With r2SCAN shifted to the HSE06 gap with spin–orbit coupling, we obtain for MoSe₄Te₂W₂ in P3m1, no. 156 a refractive index at long wavelengths of 3.64, an electronic permittivity of 13.2, a refractive index at 589 nm of 4.18, a birefringence at long wavelengths of 0.814, a birefringence at 589 nm of 1.118 and an onset of direct absorption at 1 per μm of 1.28 eV. With r2SCAN+U, we obtain for CoNa₃Ni₂O₆ in C2/m, no. 12 a volume of 9.8 Å³/atom.